* CuO2Br, (11-20)-oriented slab, approximately 9 Å thick, indexed in the ordered unit cell, with Ni on the outermost Cu sites: DFT-HSE06 calculated band-gap energy 0.00 eV
* CsPbBr3 (space group Cmcm), (100) surface, t_film = 6.7 Å: DFT-HSE06 γ_surf 0.19 J m-2